Calculated properties

Task: estimate the r2SCAN + a Boltzmann size-effect model result for MgAlSi (Pnma) ((001) top surface, current in that plane and perpendicular to [010], single crystal with fully diffuse surfaces) (remark: not checked against measurements; its bulk resistivity comes from a calculation that missed its lab check).
Answer: square-wire resistivity at 295 K and 5 nm linewidth 139 μΩ-cm, square-wire resistivity at 295 K and 10 nm linewidth 87.6 μΩ-cm and square-wire resistivity at 295 K and 20 nm linewidth 61.3 μΩ-cm

Q: What does r2SCAN + a Boltzmann size-effect model give for Co2YB2 (I4/mmm) ((001) top surface, current along [100], single crystal with fully diffuse surfaces) (remark: not checked against measurements; its bulk resistivity comes from a calculation that missed its lab check)?
A: The square-wire resistivity at 295 K and 5 nm linewidth is 53.9 μΩ-cm, the square-wire resistivity at 295 K and 10 nm linewidth is 33.6 μΩ-cm and the square-wire resistivity at 295 K and 20 nm linewidth is 23.4 μΩ-cm.

Task: estimate the r2SCAN + a Boltzmann size-effect model result for rock-salt HfN ((111) top surface, current in that plane and perpendicular to [10-1], single crystal with fully diffuse surfaces) (remark: not checked against measurements; its bulk resistivity comes from a calculation that missed its lab check).
Answer: square-wire resistivity at 295 K and 5 nm linewidth 28.5 μΩ-cm, square-wire resistivity at 295 K and 10 nm linewidth 21.5 μΩ-cm and square-wire resistivity at 295 K and 20 nm linewidth 18.2 μΩ-cm

Q: What does r2SCAN + a Boltzmann size-effect model give for LiIrAl2 (Fm-3m) ((111) top surface, current in that plane and perpendicular to [10-1], single crystal with fully diffuse surfaces) (remark: not checked against measurements; its bulk resistivity comes from a calculation that missed its lab check)?
A: The square-wire resistivity at 295 K and 5 nm linewidth is 26.6 μΩ-cm, the square-wire resistivity at 295 K and 10 nm linewidth is 18.0 μΩ-cm and the square-wire resistivity at 295 K and 20 nm linewidth is 13.7 μΩ-cm.

Task: estimate the r2SCAN + a Boltzmann size-effect model result for CuNiSb2 (P-3m1) ((0001) top surface, current in that plane and perpendicular to [11-20], single crystal with fully diffuse surfaces) (remark: not checked against measurements; its bulk resistivity comes from a calculation that missed its lab check).
Answer: square-wire resistivity at 295 K and 5 nm linewidth 29.1 μΩ-cm, square-wire resistivity at 295 K and 10 nm linewidth 18.5 μΩ-cm and square-wire resistivity at 295 K and 20 nm linewidth 13.1 μΩ-cm

Q: What does r2SCAN + a Boltzmann size-effect model give for WC-type MoP ((11-20) top surface, current in that plane and perpendicular to [0001], single crystal with fully diffuse surfaces) (remark: not checked against measurements; its bulk resistivity comes from a calculation that missed its lab check)?
A: The square-wire resistivity at 295 K and 5 nm linewidth is 38.0 μΩ-cm, the square-wire resistivity at 295 K and 10 nm linewidth is 24.9 μΩ-cm and the square-wire resistivity at 295 K and 20 nm linewidth is 18.3 μΩ-cm.

Task: estimate the r2SCAN + a Boltzmann size-effect model result for D022 Ni3V ((100) top surface, current along [010], single crystal with fully diffuse surfaces) (remark: not checked against measurements; its bulk resistivity comes from a calculation that missed its lab check).
Answer: square-wire resistivity at 295 K and 5 nm linewidth 33.6 μΩ-cm, square-wire resistivity at 295 K and 10 nm linewidth 24.2 μΩ-cm and square-wire resistivity at 295 K and 20 nm linewidth 19.0 μΩ-cm

Task: estimate the r2SCAN + a Boltzmann size-effect model result for NiSi (Pmmn) ((010) top surface, current in that plane and perpendicular to [100], single crystal with fully diffuse surfaces, with the a axis shorter than b) (remark: not checked against measurements; its bulk resistivity comes from a calculation that missed its lab check).
Answer: square-wire resistivity at 295 K and 5 nm linewidth 19.7 μΩ-cm, square-wire resistivity at 295 K and 10 nm linewidth 13.5 μΩ-cm and square-wire resistivity at 295 K and 20 nm linewidth 10.3 μΩ-cm

Q: What does r2SCAN + a Boltzmann size-effect model give for InAu3 (Pmmn) ((011) top surface, current in that plane and perpendicular to [100], single crystal with fully diffuse surfaces, with the a axis shorter than b) (remark: not checked against measurements; its bulk resistivity comes from a calculation that missed its lab check)?
A: The square-wire resistivity at 295 K and 5 nm linewidth is 30.8 μΩ-cm, the square-wire resistivity at 295 K and 10 nm linewidth is 21.7 μΩ-cm and the square-wire resistivity at 295 K and 20 nm linewidth is 16.9 μΩ-cm.

Task: estimate the r2SCAN + a Boltzmann size-effect model result for face-centered cubic Pb ((110) top surface, current along [1-10], single crystal with fully diffuse surfaces) (remark: not checked against measurements; the phonons aren't converged; the lattice has imaginary phonons at 295 K in one or more functionals).
Answer: square-wire resistivity at 295 K and 5 nm linewidth 34.8 μΩ-cm, square-wire resistivity at 295 K and 10 nm linewidth 25.8 μΩ-cm and square-wire resistivity at 295 K and 20 nm linewidth 21.5 μΩ-cm

Task: estimate the r2SCAN + a Boltzmann size-effect model result for Ni3Mg2P (R-3m) ((11-20) top surface, current in that plane and perpendicular to [1-10-1], single crystal with fully diffuse surfaces) (remark: not checked against measurements; its bulk resistivity comes from a calculation that missed its lab check).
Answer: square-wire resistivity at 295 K and 5 nm linewidth 52.5 μΩ-cm, square-wire resistivity at 295 K and 10 nm linewidth 35.2 μΩ-cm and square-wire resistivity at 295 K and 20 nm linewidth 26.7 μΩ-cm

Q: What does r2SCAN + a Boltzmann size-effect model give for alpha-YC2 ((110) top surface, current in that plane and perpendicular to [1-11], single crystal with fully diffuse surfaces) (remark: not checked against measurements; its bulk resistivity comes from a calculation that missed its lab check)?
A: The square-wire resistivity at 295 K and 5 nm linewidth is 34.2 μΩ-cm, the square-wire resistivity at 295 K and 10 nm linewidth is 24.1 μΩ-cm and the square-wire resistivity at 295 K and 20 nm linewidth is 19.0 μΩ-cm.

Q: What does r2SCAN + a Boltzmann size-effect model give for AlB2-type ScB2 (P6/mmm) ((10-11) top surface, current along [-12-10], single crystal with fully diffuse surfaces) (remark: not checked against measurements; its bulk resistivity comes from a calculation that missed its lab check)?
A: The square-wire resistivity at 295 K and 5 nm linewidth is 27.1 μΩ-cm, the square-wire resistivity at 295 K and 10 nm linewidth is 17.5 μΩ-cm and the square-wire resistivity at 295 K and 20 nm linewidth is 12.7 μΩ-cm.

Task: estimate the PBEsol + a Boltzmann size-effect model result for AlAgLi2 (F-43m) (averaged over orientations, single crystal with fully diffuse surfaces) (remark: not checked against measurements; its bulk resistivity comes from a calculation that missed its lab check).
Answer: square-wire resistivity at 295 K and 5 nm linewidth 23.3 μΩ-cm, square-wire resistivity at 295 K and 10 nm linewidth 14.8 μΩ-cm, square-wire resistivity at 295 K and 20 nm linewidth 10.4 μΩ-cm and square-wire resistivity at 295 K and 50 nm linewidth 7.88 μΩ-cm

Task: estimate the r2SCAN + a Boltzmann size-effect model result for hexagonal Ti5Si3 ((10-11) top surface, current along [-12-10], single crystal with fully diffuse surfaces) (remark: not checked against measurements; its bulk resistivity comes from a calculation that missed its lab check).
Answer: square-wire resistivity at 295 K and 5 nm linewidth 111 μΩ-cm, square-wire resistivity at 295 K and 10 nm linewidth 84.8 μΩ-cm and square-wire resistivity at 295 K and 20 nm linewidth 72.0 μΩ-cm

Q: What does r2SCAN + a Boltzmann size-effect model give for delta′-Al3Li (Pm-3m) ((110) top surface, current along [001], single crystal with fully diffuse surfaces) (remark: not checked against measurements; its bulk resistivity comes from a calculation that missed its lab check)?
A: The square-wire resistivity at 295 K and 5 nm linewidth is 21.9 μΩ-cm, the square-wire resistivity at 295 K and 10 nm linewidth is 13.1 μΩ-cm and the square-wire resistivity at 295 K and 20 nm linewidth is 8.73 μΩ-cm.

Task: estimate the r2SCAN + a Boltzmann size-effect model result for L21 SnCuRh2 ((110) top surface, current along [1-10], single crystal with fully diffuse surfaces) (remark: not checked against measurements; its bulk resistivity comes from a calculation that missed its lab check).
Answer: square-wire resistivity at 295 K and 5 nm linewidth 34.4 μΩ-cm, square-wire resistivity at 295 K and 10 nm linewidth 19.7 μΩ-cm and square-wire resistivity at 295 K and 20 nm linewidth 12.1 μΩ-cm

Task: estimate the r2SCAN + a Boltzmann size-effect model result for YNi2Ge2 (I4/mmm) ((110) top surface, current in that plane and perpendicular to [1-11], single crystal with fully diffuse surfaces) (remark: not checked against measurements; its bulk resistivity comes from a calculation that missed its lab check).
Answer: square-wire resistivity at 295 K and 5 nm linewidth 51.4 μΩ-cm, square-wire resistivity at 295 K and 10 nm linewidth 38.4 μΩ-cm and square-wire resistivity at 295 K and 20 nm linewidth 31.7 μΩ-cm

Task: estimate the RPBE + a Boltzmann size-effect model result for Al3Ru2 (I4/mmm) (averaged over orientations, single crystal with fully diffuse surfaces) (remark: not checked against measurements; its bulk resistivity comes from a calculation that missed its lab check).
Answer: square-wire resistivity at 295 K and 5 nm linewidth 56.2 μΩ-cm, square-wire resistivity at 295 K and 10 nm linewidth 35.0 μΩ-cm, square-wire resistivity at 295 K and 20 nm linewidth 24.1 μΩ-cm and square-wire resistivity at 295 K and 50 nm linewidth 17.4 μΩ-cm

Q: What does r2SCAN + a Boltzmann size-effect model give for θ-Al2Cu ((101) top surface, current along [11-1], single crystal with fully diffuse surfaces) (remark: not checked against measurements; its bulk resistivity comes from a calculation that missed its lab check)?
A: The square-wire resistivity at 295 K and 5 nm linewidth is 18.9 μΩ-cm, the square-wire resistivity at 295 K and 10 nm linewidth is 12.4 μΩ-cm and the square-wire resistivity at 295 K and 20 nm linewidth is 8.94 μΩ-cm.

Q: What does r2SCAN + a Boltzmann size-effect model give for In2Au (Fm-3m) ((110) top surface, current in that plane and perpendicular to [1-10], single crystal with fully diffuse surfaces) (remark: not checked against measurements; its bulk resistivity comes from a calculation that missed its lab check)?
A: The square-wire resistivity at 295 K and 5 nm linewidth is 27.2 μΩ-cm, the square-wire resistivity at 295 K and 10 nm linewidth is 17.7 μΩ-cm and the square-wire resistivity at 295 K and 20 nm linewidth is 12.7 μΩ-cm.

Q: What does r2SCAN + a Boltzmann size-effect model give for B2 BeRh ((111) top surface, current along [10-1], single crystal with fully diffuse surfaces) (remark: not checked against measurements; its bulk resistivity comes from a calculation that missed its lab check)?
A: The square-wire resistivity at 295 K and 5 nm linewidth is 17.3 μΩ-cm, the square-wire resistivity at 295 K and 10 nm linewidth is 11.5 μΩ-cm and the square-wire resistivity at 295 K and 20 nm linewidth is 8.60 μΩ-cm.

Q: What does r2SCAN + a Boltzmann size-effect model give for NiAs-type SnCu ((10-10) top surface, current in that plane and perpendicular to [-12-10], single crystal with fully diffuse surfaces) (remark: not checked against measurements; its bulk resistivity comes from a calculation that missed its lab check)?
A: The square-wire resistivity at 295 K and 5 nm linewidth is 27.6 μΩ-cm, the square-wire resistivity at 295 K and 10 nm linewidth is 17.8 μΩ-cm and the square-wire resistivity at 295 K and 20 nm linewidth is 12.4 μΩ-cm.

Task: estimate the r2SCAN + a Boltzmann size-effect model result for CuS2 (Pnnm) ((110) top surface, current in that plane and perpendicular to [001], single crystal with fully diffuse surfaces) (remark: not checked against measurements; its bulk resistivity comes from a calculation that missed its lab check).
Answer: square-wire resistivity at 295 K and 5 nm linewidth 48.3 μΩ-cm, square-wire resistivity at 295 K and 10 nm linewidth 34.8 μΩ-cm and square-wire resistivity at 295 K and 20 nm linewidth 28.3 μΩ-cm